DFT results

Calculations on BHSe in C2/m, monoclinic with r2SCAN+rVV10 yield a mean Bader atomic volume of boron of 5.4 Å^3, a mean Bader atomic volume of hydrogen of 10.6 Å^3 and a mean Bader atomic volume of selenium of 28.1 Å^3. With r²SCAN, we obtain for Ba$_{2}$Mg$_{4}$AgSn$_{3}$ in P$\bar{4}$m2, tetragonal a mean Bader atomic volume of barium of 30.1 Å^3, a mean Bader atomic volume of magnesium of 8.6 Å^3, a mean Bader atomic volume of silver of 34.3 Å^3 and a mean Bader atomic volume of tin of 52.6 Å^3. With r²SCAN, we obtain for Y$_{10}$Au$_{3}$As$_{8}$O$_{10}$ in I4, tetragonal a mean Bader atomic volume of yttrium of 13.8 Å^3, a mean Bader atomic volume of gold of 24.7 Å^3, a mean Bader atomic volume of arsenic of 25.5 Å^3 and a mean Bader atomic volume of oxygen of 15.0 Å^3. Calculations on RhCu$_{2}$Au in P4/mmm, tetragonal with r²SCAN yield a mean Bader atomic volume of rhodium of 15.4 Å^3, a mean Bader atomic volume of copper of 10.6 Å^3 and a mean Bader atomic volume of gold of 17.7 Å^3. With r²SCAN, we obtain for SrCaAl$_{2}$Si$_{2}$N$_{6}$ in P1, triclinic a mean Bader atomic volume of strontium of 16.2 Å^3, a mean Bader atomic volume of calcium of 12.5 Å^3, a mean Bader atomic volume of aluminum of 3.8 Å^3, a mean Bader atomic volume of silicon of 3.3 Å^3 and a mean Bader atomic volume of nitrogen of 16.9 Å^3. Calculations on NaPbAuS$_{2}$ in P2/c, monoclinic with r2SCAN+rVV10 yield a mean Bader atomic volume of sodium of 9.0 Å^3, a mean Bader atomic volume of lead of 25.8 Å^3, a mean Bader atomic volume of gold of 28.9 Å^3 and a mean Bader atomic volume of sulfur of 29.2 Å^3. With r2SCAN+rVV10, we obtain for Cs$_{2}$YbBrCl$_{3}$ in I4mm, tetragonal a mean Bader atomic volume of cesium of 39.3 Å^3, a mean Bader atomic volume of ytterbium of 15.7 Å^3, a mean Bader atomic volume of bromine of 44.8 Å^3 and a mean Bader atomic volume of chlorine of 33.7 Å^3. Calculations on NaMgNiAtO6 in P312 with r2SCAN+U yield a mean Bader atomic volume of sodium of 10.1 Å^3, a mean Bader atomic volume of magnesium of 4.5 Å^3, a mean Bader atomic volume of nickel of 9.1 Å^3, a mean Bader atomic volume of astatine of 11.6 Å^3 and a mean Bader atomic volume of oxygen of 16.6 Å^3.